{"formula": "O(2×2)/Ru(0001) surface with hcp-site O at 1/4 ML coverage", "case": "C atom (bonded to 3 H and N; C-N 1.42 Å; one of 2 alike) of intact adsorbed ZrCp(NMe2)3, coverage 0.99 per nm²", "xc": "PBEsol ΔSCF on r²SCAN+rVV10 geometries", "remark": "not checked against measurements", "core-level C 1s binding-energy shift (relative to C bonded to 3 H and N in gaseous ZrCp(NMe2)3, after adding the adsorbate-free surface's work function) [eV]": -0.59}
{"formula": "hydroxylated α-cristobalite SiO2(101) (single silanols, 4.9 OH/nm²)", "case": "C atom (in C4H11OSi; bonded to 3 H and C) of the adsorbed product of the step O-H* + SiMe3(OEt) → O-SiMe2(OEt)* + CH4, coverage 0.61 per nm²", "xc": "r²SCAN ΔSCF on r²SCAN+rVV10 geometries", "remark": "not checked against measurements; the product may have lower forms", "core-level C 1s binding-energy shift (relative to C bonded to 3 H and C in gaseous SiMe3(OEt)) [eV]": 0.22, "initial-state part of the C 1s shift (relative to C bonded to 3 H and C in gaseous SiMe3(OEt)) [eV]": 0.92, "final-state (screening) part of the C 1s shift (relative to C bonded to 3 H and C in gaseous SiMe3(OEt)) [eV]": -0.70}